Computed values

Within r2SCAN on HSE06 geometries, a S-for-O substitution neighboring a Zr-for-Si substitution in α-quartz silicon dioxide (charge +1, spin 1/2, about C1 symmetry, nucleus: Zr with 5 O at 1.90 to 2.57 Å and 1 S at 2.75 Å, part of the defect, 2.75 Å from the atom with the most spin) (remark: the isotropic part is numerically unsure by about 3 MHz; the isotropic part lacks core polarization; in a test radical the isotropic part was over 25% off the all-electron value) is found to have a ⁹¹Zr Fermi contact term A_iso of 12.0 MHz.
the TaF₅/monoclinic HfO₂(1̄11) adsorption system, bare surface (coverage 0.76 per nm², reacted: split into TaF4 (on Hf and O) and F (on Hf), 1 Ta-F bond opened) was studied in rev-vdW-DF2//r2SCAN+rVV10 (remark: not checked against measurements; counts from the monomer, though the vapour can be largely dimers; other products may be lower), where its reaction energy for chemisorption from the gas, with reaction at the surface (negative = exothermic) equals -3.37 eV.
Ni at an interstitial site in titanium disilicide (TiSi₂) (Cmcm) was studied in PBEsol on r2SCAN geometries (remark: not checked against measurements), where its heat of solution of Ni from bulk nickel equals 0.02 eV.
Within optB88-vdW//rev-vdW-DF2, Ru(CO)₄* → Ru(CO)₃* + CO* on Ru(0001) (remark: the same calculation in rev-vdW-DF2 missed its lab check; a ligand is bound by another atom than usual; it probably has a faster way to split; an earlier saddle may be higher) is found to have an activation energy from the adsorbed reactant of 0.10 eV.